When Ru deposited on Ru(0001) by thermal ALD, precursor Ru(dmpd)2, first co-reactant O2, second co-reactant CH3OH (doses: 10 Pa for 2 s then 100 Pa for 10 s then 100 Pa for 10 s, with 5 s purges, dmpd: 2,4-dimethylpentadienyl) is calculated with a mean-field microkinetic model on rev-vdW-DF2 (worse than guessing on published processes) (remark: this model missed its lab check; the model has no sink for the precursor's carbon, so any that stays limits growth; no growth of Ru; that may be false, as this functional puts deposition too far uphill), the net Ru GPC at 200 °C is 0.058 atoms/nm².